| Compound | Space group | System | Method | Result |
|---|---|---|---|---|
| cadmium iodide | - | sheet | HSE06@PBE | ionization energy 6.85 eV |
| BiSbSe2Te | - | sheet, two monolayers in the same orientation, selenium above selenium | PBEsol+D3(BJ) | electron affinity 4.59 eV |
| ordered ZnTe0.25Se0.25S0.5 | P-4m2 | 1/1 superlattice | PET-OMAD-S+D3(BJ) (machine-learned potential) | formation energy -0.63 eV per atom |
| Cd2ZnS2Te | Imm2 | - | DFT-PBEsol | computed band gap 0.40 eV |